compound & space group & functional & remark & net magnetic moment [μB per atom] \\
\hline
hexagonal diamond silicon & - & r2SCAN & - & 0.00 \\
orthorhombic CdCu$_2$Se$_2$SnTe$_2$ & Fmm2 & r2SCAN+rVV10 & - & 0.00 \\
monoclinic Mg$_2$O$_3$V & C2/m & r2SCAN+U & - & 0.00 \\
monoclinic BiHf$_2$ & C2/m & r2SCAN+rVV10 & - & 0.00 \\
tetragonal AgInMg$_2$Te$_4$ & I-42m & r2SCAN & - & 0.00 \\
orthorhombic B$_4$La$_2$Rh$_4$Ru & Fmmm & r2SCAN & - & 0.00 \\
YSc2S4 & Cmcm & r2SCAN & - & 0.00 \\
rhombohedral Hf$_4$KS$_8$ & R-3m & r2SCAN & - & 0.00 \\
tetragonal BeSe$_2$Zn & I-42d & HSE06 & - & 0.00 \\
tetragonal Hf$_2$NbTe$_2$ & I4/mmm & optB86b-vdW & - & 0.00 \\
orthorhombic GeHgSe & Cmme & r2SCAN+rVV10 & - & 0.00 \\
CuAu-ordered copper aluminum disulfide & - & r2SCAN & - & 0.00 \\
Y2CoAl8 & P4/mmm & r2SCAN & - & 0.00 \\
Sc4SbS2 & Cmcm & r2SCAN+rVV10 & - & 0.00 \\
orthorhombic Li$_3$BS$_3$ (lithium orthothioborate) & Pnma & r2SCAN & - & 0.00 \\
monoclinic S$_4$SiSr$_2$ & P2$_1$/m & r2SCAN+rVV10 & - & 0.00 \\
SrRh5P2 & Immm & r2SCAN & - & 0.00 \\
tetragonal F$_6$Mn$_4$O & P4$_2$/nmc & r2SCAN+U & - & 0.00 \\
tetragonal In$_8$Mg$_2$Ni & P4/mmm & r2SCAN & - & 0.00 \\
trigonal In$_2$MgY$_3$ & P-3m1 & r2SCAN & - & 0.00 \\
monoclinic Lu$_2$MoO$_6$ & C2/c & HSE06 & - & 0.00 \\
monoclinic BaCdRh & C2/m & r2SCAN & - & 0.00 \\
rhombohedral CPbTh$_2$ & R-3m & r2SCAN & - & 0.00 \\
tetragonal Al$_8$CaFe$_4$ & I4/mmm & r2SCAN & - & 0.61 \\
triclinic Cs$_2$Li$_2$O$_4$Ti & P-1 & r2SCAN+rVV10 & - & 0.00 \\
rhombohedral As$_4$HgIn$_4$Se & R3m & HSE06 & - & 0.00 \\
rhombohedral Al$_7$GaO$_{12}$ & R-3 & r2SCAN+rVV10 & - & 0.00 \\
hexagonal ClHNPr & P6$_3$mc & rev-vdW-DF2 & 4f moments left out & 0.00 \\
orthorhombic Sb$_4$Sc$_5$Te & Immm & r2SCAN & - & 0.00 \\
Ho3Y & P63/mmc & PBEsol & 4f moments left out & 0.00 \\
orthorhombic AgAsS$_2$ & Pnma & HSE06+D3 & - & 0.00 \\
tetragonal BaGeNa$_2$O$_4$ & I-42m & r2SCAN & - & 0.00 \\